{"formula": "Ru(0001), with a full layer of H in fcc hollows", "case": "N atom (in NH2; bonded to 2 H, and to 2 Ru of the surface) of reacted NH (turned into NH2 (with H from the slab, on Ru)), coverage 0.99 per nm²", "xc": "RPBE ΔSCF on r2SCAN+rVV10 geometries", "remark": "not checked against measurements; other products may be lower", "work-function-corrected N 1s binding energy shift vs. N with 3 bonded H neighbours in NH3 vapour (Φ of the adsorbate-free surface added) [eV]": -2.50}
{"formula": "bare Cu(111)", "case": "N atom (bonded to 2 C and Si; one of 3 alike) of intact adsorbed SiH(NMe2)3, coverage 1.14 per nm²", "xc": "PBEsol ΔSCF on r2SCAN+rVV10 geometries", "remark": "not checked against measurements; the hole is probably overscreened in this small cell", "E_B(N 1s) + Φ(adsorbate-free surface) − E_B(N 1s, N bonded to 2 C and Si in gas-phase SiH(NMe2)3) [eV]": -0.02}